r2SCAN on HSE06 geometries run on 4H-SiC, interstitial cobalt, 4H polytype, charge +1, spin 1, about C3v symmetry, nucleus: C with 4 Si at 1.87 to 1.98 Å and 1 Co at 2.12 Å, 2.12 Å from the atom with the most spin, mean of 3 alike (remark: in a test radical the isotropic part was over 25% off the all-electron value) finished: isotropic ¹³C hyperfine coupling constant = 12.4 MHz, ¹³C anisotropic hyperfine parameter b (A∥ = a + 2b) = 2.48 MHz